At the binary-encounter-Bethe (BEB) theory on G0W0 levels//ωB97X-D3(BJ) level, gaseous YCl3(CO) (name: carbonyltrichloroyttrium) (remark: not checked against measurements) shows a peak electron-impact TICS of 17.3 Å² and an electron energy at the peak of the ionisation cross section of 71 eV. At the DD-PBE0 on HSE06 geometries level, a C_O-F_O pair in bixbyite In₂O₃ [Ia3̄] (charge 0, spin 1/2, about C1 symmetry, nucleus: In with 5 O at 2.15 to 2.33 Å and 1 C at 2.21 Å, 2.21 Å from the atom with the most spin) (remark: this charge is never the stable one) shows a quadrupolar coupling constant CQ of ¹¹⁵In of -164 MHz and a ∫(ρ↑ − ρ↓) dV over the atom's Voronoi cell of 0.014 electrons.